Computed values

* substitutional nitrogen impurity (N_O) in an amorphous oxide of In and Zn in the atomic ratio 2:1, O site with original O–In bond lengths of 2.05, 2.10, 2.20 and 2.34 Å, EF at the CBM, referenced to ½N2 and ½O2: r2SCAN (remark: a learned potential made the glass; not checked against measurements, and a related check on crystals missed; a single hole may be bound too weakly; one site in one model) formation energy of the defect in the 0 charge state 5.14 eV
* monoclinic HfO2 [P2_1/c, monoclinic], Hf-site Mo (Mo(Hf)), charge -1, spin 3/2, about C1 symmetry, nucleus: Hf with 7 O at 2.03 to 2.24 Å, 3.35 Å from the atom with the most spin: DD-PBE0 on HSE06 geometries (remark: hardly checked against measurements for such a metal; the isotropic part lacks core polarization) isotropic hyperfine coupling constant of ¹⁷⁷Hf 4.89 MHz, dipolar ¹⁷⁷Hf hyperfine coupling constant T (A∥ = a_iso + 2T) -0.20 MHz
* Mo((CH3)3CNH)(NH2)* → Mo(NH2)* + (CH3)3CNH* on the Mo/N-terminated β-Mo2N(001) surface: harmonic transition-state theory on rev-vdW-DF2 (remark: this method missed its lab check on barriers; the program warned about an electronic state) lg(k_fwd/s⁻¹) at 200 °C 1.8, lg(k_fwd/s⁻¹) at 300 °C 3.8, lg(k_fwd/s⁻¹) at 400 °C 5.1
* non-crystalline InGaZnO4, O atom (bonded to 1 In and 3 Zn; 2.83 Å from the defect) at an O vacancy holding two H (charge +2; as one H on metal and a hydroxyl; the missing O was bonded to 3 In; nearest metals In at 2.0 Å, In at 2.1 Å, In at 2.3 Å, Zn at 3.1 Å and In at 3.2 Å): HSE06 on r²SCAN geometries (remark: such values missed their lab check; a learned potential made the glass) ¹⁷O QCC (C_Q) -1.27 MHz
* gas-phase dissociative electron attachment e⁻ + SnEt2Cl2 → SnEtCl2 + C2H5⁻: r²SCAN-D4//ωB97X-D3(BJ) (remark: not checked against measurements) thermochemical reaction threshold ΔE(0 K) 2.79 eV
* antipolar orthorhombic (Pbca) ZrO2 with Ti on 9.38% of the cation sites, stress-free, one quasi-random Zr29Ti3O64 cell: r2SCAN (remark: not checked against measurements) energy relative to the polar o-phase (Pca2_1) 1.8 meV per formula unit
* V_N near the interface of coherently strained Al0.25Ga0.75N on GaN(0001), 1.6 Å into the Al0.25Ga0.75N from interface 2, the N face, (000-1), of GaN against Al0.25Ga0.75N, at a site bonded to 1 Al + 3 Ga: r2SCAN (remark: one site in one model; shallow levels aren't counted) charge state stable throughout the band gap of GaN 1 e
* acid hydrolysis of the Ga–O bond in the Ga2O3 cluster model Ga(OH)F(H2O)-OGa(OH)2(H2O) by aqueous H3O⁺, 3 additional explicit water molecules, 1 M etchant, hydrolysis: ωB97M-V/SMD//B3LYP-D4 (remark: this method missed its lab check; the change with temperature is unreliable; the metal has fewer neighbors than in many solids, so may react far more easily than its film; the metal may hold too few waters; ωB97M-V's barriers on metals are below measured ones; forms with a further bridge, which can be much lower, were left out) Gibbs free energy of activation ΔG‡ at 80 °C for the greatest climb from the reactants or any previously reached minimum 41.0 kJ mol⁻¹, log10 of the per-bond transition state theory rate in s⁻¹ at 80 °C in 1 M etchant 6.8, Gibbs free energy of activation ΔG‡ at 160 °C for the greatest climb from the reactants or any previously reached minimum 60.7 kJ mol⁻¹, log10 of the per-bond transition state theory rate in s⁻¹ at 160 °C in 1 M etchant 5.6
* gas-phase dissociation Ni(C2Me2)(CO)2 → Ni(C2Me2)(CO) + CO, C2Me2: 2-butyne: ωB97M-V//ωB97X-D3(BJ) (remark: not checked against measurements) bond dissociation energy at 0 K 1.51 eV
* amorphous Si4O5N2, one N2 molecule, at one cell's lowest site, centred 2.75 Å from the nearest atom of the undisturbed glass, closest contact N to O 2.72 Å, at rest: r²SCAN+rVV10 (remark: a learned potential made the glass) q_Bader(molecule) -0.02 e, molecular bond length 1.111 Å, largest shift in position of a host atom 0.07 Å, deformation energy of the glass 0.04 eV
* HfSiO4 [I4_1/amd, tetragonal], Hf-site Ti (Ti(Hf)), lowest formation energy configuration for each q: HSE06 (remark: not checked against measurements) charge-state transition level (-2/-1) referenced to the VBM 6.37 eV, pressure coefficient of the (-1/-2) transition level relative to the valence band maximum 46 meV/GPa, pressure coefficient of EC − ε(-1/-2) -22 meV/GPa
* isolated slab with 5 metal-atom layers built from bulk Fm-3m ZrO2 in the (111) orientation, surface loading of 4 H2O for every 45 Å² of each face: PBEsol on r²SCAN+rVV10 geometries (remark: not checked against measurements; the film left that phase as it relaxed, and what it became depends on the search) surface excess energy per unit area relative to the parent crystal and gaseous H2O at 0 K, averaged over both sides -0.579 J/m2, excess energy over the bulk monoclinic (P21/c) polymorph and free H2O molecules at 0 K -18.2 meV per cation